Q: What does r²SCAN+rVV10 give for triclinic In7SnBi2 intermetallic (P-1)?
A: The mean Bader charge (In) is 0.06 e, the mean Bader charge (Sn) is 0.02 e and the mean Bader charge (Bi) is -0.22 e.

Q: What does r²SCAN shifted to the HSE06 gap give for BaCrTeO6 (C2)?
A: The refractive index at 589 nm (at 24° from c) is 1.88, the refractive index at 589 nm (at 12° from b) is 1.99 and the refractive index at 589 nm (at 28° from a) is 2.04.

Task: estimate the r²SCAN result for monoclinic CaBeB2O5 (P21/c).
Answer: energy above hull 0.0 meV/atom, cohesive energy 6.55 eV/atom and density 3.06 g/cm³

Task: estimate the HSE06 result for Cs5ThSe4 (C2/m).
Answer: calculated band gap 0.00 eV

Task: estimate the r²SCAN+rVV10 result for cubic Cs2PbMgI6 (cesium lead magnesium iodide) (Fm-3m).
Answer: band centre from the valence band top (filled shells, I 5p) -1.22 eV

Q: What does r²SCAN give for monoclinic Ca2GaSn intermetallic (P21/m)?
A: The formation energy is -0.68 eV per atom.

Task: estimate the r²SCAN+rVV10 result for the 121Sb Mössbauer spectrum of orthorhombic K4Au2SbP (Amm2).
Answer: isomer shift against InSb (Sb) 1.29 mm/s, quadrupole coupling (Sb) 6.06 mm/s, field gradient Vzz (Sb) -13.8 ×10²¹ V/m² and field gradient's asymmetry (Sb) 0.12

Q: What does r²SCAN give for hexagonal HfCo6P4 (hafnium cobalt phosphide) (P-6m2)?
A: The nearest neighbours (Co–P) is 2.17 Å and the nearest neighbours (Hf–P) is 2.72 Å.

Q: What does r²SCAN give for TaNb2Ir (Ama2)?
A: The mean Bader charge (Ta) is 0.74 e, the mean Bader charge (Nb) is 0.78 e and the mean Bader charge (Ir) is -2.29 e.

Task: estimate the r²SCAN result for cubic Mn2MoAl intermetallic (Fm-3m).
Answer: site moments (Mn) 3.39 μB, site moments (Mo) -1.13 μB and site moments (Al) -0.06 μB

Q: What does r²SCAN give for tetragonal Y2IrSn intermetallic (P4/mmm)?
A: The electrons per atom (filled shells, Sn 5p) is 2.9 and the band centre from the Fermi level (filled shells, Sn 5p) is -2.57 eV.

Q: What does r²SCAN give for trigonal Lu2CH2 (P-3m1)?
A: The permittivity at 633 nm (ε1) is 9.5 and the permittivity at 633 nm (ε2) is 8.4.

Q: What does r²SCAN+rVV10 give for C7H16N2O4 (P21)?
A: The volume is 7.8 Å³ per atom.

Task: estimate the r²SCAN result for orthorhombic Ru3Ga2Ge (ruthenium gallium germanide) (Cmmm).
Answer: electrons per atom (filled shells, Ru 4d) 7.5, band centre from the Fermi level (filled shells, Ru 4d) -2.21 eV, electrons per atom (filled shells, Ga 4s) 1.0, band centre from the Fermi level (filled shells, Ga 4s) -7.56 eV, electrons per atom (filled shells, Ga 4p) 2.0 and band centre from the Fermi level (filled shells, Ga 4p) -4.15 eV

Q: What does r²SCAN+rVV10 give for monoclinic KLiHgSe2 (potassium lithium mercury selenide) (C2/m)?
A: The hole mass (along b) is 0.83 m_e, the hole mass (along a) is 0.86 m_e and the hole mass (normal to the ab plane) is 5.0 m_e.

Q: What does r²SCAN give for tetragonal Ca2Ir3PdSn4 intermetallic (P-4m2)?
A: The electrons per atom (filled shells, Ir 5d) is 8.3, the band centre from the Fermi level (filled shells, Ir 5d) is -2.58 eV, the electrons per atom (filled shells, Pd 4d) is 9.4, the band centre from the Fermi level (filled shells, Pd 4d) is -3.48 eV, the electrons per atom (filled shells, Sn 5s) is 1.4 and the band centre from the Fermi level (filled shells, Sn 5s) is -8.04 eV.